Simulation summary

[MACE-MPA-0 (machine-learned potential)] TiNiAl5 (space group Cm): average volume per atom = 15.3 Å³ per atom
[rev-vdW-DF2] LiCdI3 (space group C2/m, monoclinic), two-dimensional structure, 2 monolayers: electron affinity = 3.91 eV
[DFT (PBEsol)] KBr3 (space group P-1, triclinic): average volume per atom = 37.1 Å³ per atom
[DFT (PBEsol)] Sc2MnNi3 (space group P6_3/mmc, hexagonal): electronic density of states near the Fermi level (within about 0.4 eV) = 0.829 states/eV per atom, spin polarization near the Fermi level = -20.23 %, maximum local spin moment = 2.506 μB, magnetocrystalline anisotropy energy (MAE, easy axis positive) = -0.096 meV/atom, magnetocrystalline anisotropy energy density (positive for an easy axis) = -1.136 MJ/m³, orbital magnetic moment μL of the most magnetic species = 0.015 μB